Simulation summary

perovskite ScCeO$_{3}$
functional: DFT-PBE
mass per unit volume: 5.82 g cm⁻³
signed distance to the hull of all other phases (positive above): 12 meV atom⁻¹
cohesive energy (E$_{coh}$): 6.99 eV/atom

hexagonal YHTe (space group P6$_{3}$/mmc)
functional: DFT-PBE
mass per unit volume: 6.11 g cm⁻³
signed distance to the hull of all other phases (positive above): 42 meV atom⁻¹
cohesive energy (E$_{coh}$): 4.08 eV/atom

monoclinic RuCs$_{2}$H$_{6}$Te (space group Cm)
functional: DFT (r2SCAN)
mass per unit volume: 3.69 g cm⁻³
signed distance to the hull of all other phases (positive above): 132 meV atom⁻¹
cohesive energy (E$_{coh}$): 2.63 eV/atom

rhombohedral Th$_{2}$FeAcO$_{6}$ (space group R-3m)
functional: r2SCAN+U
mass per unit volume: 8.43 g cm⁻³
signed distance to the hull of all other phases (positive above): 145 meV atom⁻¹

orthorhombic InCaKSb$_{2}$ (space group Cmme)
functional: r2SCAN+rVV10
mass per unit volume: 3.91 g cm⁻³
cohesive energy (E$_{coh}$): 2.90 eV/atom

ZrPtBe (space group P-62m)
functional: DFT (r2SCAN)
mass per unit volume: 10.96 g cm⁻³
signed distance to the hull of all other phases (positive above): -10 meV atom⁻¹
cohesive energy (E$_{coh}$): 5.96 eV/atom
N(E$_{F}$): 0.36 per eV per atom

tetragonal TlKI$_{2}$ (space group I4$_{1}$/amd)
functional: DFT (r2SCAN)
mass per unit volume: 4.67 g cm⁻³
signed distance to the hull of all other phases (positive above): 1 meV atom⁻¹
cohesive energy (E$_{coh}$): 2.59 eV/atom

orthorhombic In$_{2}$Au$_{7}$Pt (space group Amm2), without spin polarization
functional: DFT (r2SCAN)
mass per unit volume: 16.74 g cm⁻³
cohesive energy (E$_{coh}$): 3.59 eV/atom
N(E$_{F}$): 0.287 per eV per atom

Mn7TeO12 (space group R-3)
functional: DFT (r2SCAN)
mass per unit volume: 5.25 g cm⁻³
signed distance to the hull of all other phases (positive above): 90 meV atom⁻¹
cohesive energy (E$_{coh}$): 4.80 eV/atom
N(E$_{F}$): 0.20 per eV per atom

monoclinic CrTlCs$_{2}$Se$_{3}$ (space group C2/m)
functional: DFT-PBE
mass per unit volume: 4.15 g cm⁻³
signed distance to the hull of all other phases (positive above): 31 meV atom⁻¹
cohesive energy (E$_{coh}$): 2.96 eV/atom

rhombohedral RbSbO$_{3}$ (space group R-3)
functional: r2SCAN+rVV10
mass per unit volume: 5.19 g cm⁻³
signed distance to the hull of all other phases (positive above): -47 meV atom⁻¹
cohesive energy (E$_{coh}$): 4.23 eV/atom

triclinic Ga$_{7}$Dy$_{2}$Ge$_{5}$ (space group P1)
functional: DFT (r2SCAN)
mass per unit volume: 6.22 g cm⁻³
N(E$_{F}$): 0.298 per eV per atom